r²SCAN+rVV10 gives a short-circuited Pt(111)/Hf$_{0.5}$Zr$_{0.5}$O$_2$(111)/Pt(111) capacitor with the film in the ferroelectric Pca2_1 phase (10 cation planes thick, ordered alloy, fcc Pt strained to fit the film, abrupt single-domain model, polarization relative to cubic fluorite, at the interface P points away from) (remark: not checked against measurements; an electrode reconstructed) a surface density of contacts between the film's Zr and the electrode's Pt of 11.0 per nm², a shortest contact distance between film Zr and electrode Pt atoms of 3.08 Å and an average Zr–Pt contact length (Zr in the film, Pt in the electrode) of 3.41 Å.